Computed values

We ran r2SCAN on manganese segregated at the Mo(001)∥TiN(001) coincidence interface (one solute atom per 0.79 nm², matched at 8:9 surface cells, rotated by 45°, TiN strained by -0.7% and -0.7%) (remark: not checked against measurements; an idealized interface, with no sites tried inside the TiN) and found that its free-surface segregation energy from a substitutional site in bulk Mo (negative if bound) (solute on the Mo fracture surface) is -1.22 eV. When Ge at a Σ17(530)[001] STGB of bcc Mo (one solute atom per 0.87 nm²) is calculated with r2SCAN (remark: not checked against measurements), the free-surface segregation energy from a substitutional site in bulk Mo (negative if bound) (solute left where the cleavage finds it) is -2.13 eV.